Computed values

* rearranged form of fluorinated wurtzite ZnO(10-10), with F, recoil ejection of O from the surface, PKA: O, 3 O-Zn bonds to the surface, depth 1.73 Å below the highest atom, recoil energy 7.681 eV at polar angle 25° from the outward normal, random unblocked azimuth, 1.34 nm² cell, 0 K, single MD trajectory: r2SCAN molecular dynamics greatest force pulling the O back 4.75 eV/Å, rise of the O at the greatest force 1.13 Å, angle of its flight from the normal (as the O comes clear) 53 degrees, kinetic energy of its lateral motion (as the O comes clear) 0.46 eV, kinetic energy of the slab (as the O comes clear) 0.37 eV, largest displacement in the slab (as the O comes clear) 0.40 Å
* (001)-oriented fluorinated monoclinic ZrO2 with 7.5 bridging F per nm², recoil ejection of O from the surface, O atom 1.75 Å below the topmost atom, with 3 O-Zr bonds to the surface, 12.27 eV recoil along the outward surface normal, 1.07 nm² cell, 0 K, single trajectory: r2SCAN molecular dynamics greatest force pulling the O back 5.39 eV/Å, rise of the O at the greatest force 1.96 Å, angle of its flight from the normal (as the O comes clear) 22 degrees, kinetic energy of its lateral motion (as the O comes clear) 0.10 eV, kinetic energy of the slab (as the O comes clear) 0.78 eV, largest displacement in the slab (as the O comes clear) 0.43 Å